First-principles data

Pt4Co, slab cut parallel to the (10-11) plane, ~7 Å thick ({733} of the parent cubic lattice), outermost Pt replaced by Ni by vdW-DF-cx → magnetization M 0.6 μB/atom
YbCu2Si2 (I4/mmm), (100) surface, 5.9 Å film by r²SCAN → average nearest-neighbour interatomic distance 2.458 angstrom, film thickness (nucleus to nucleus) 4.293 angstrom, minimum nearest-neighbour distance 2.308 angstrom
V5Nb(10-10) slab (#164), t_film = 7.4 Å by AM05 → density of states N(E) averaged over approximately E_F ± 0.2 eV 1.603 states/eV per atom
epsilon-Ti2N (P42/mnm), (101) surface, 7.7 Å film by r²SCAN → E_surf 2.7 J/m2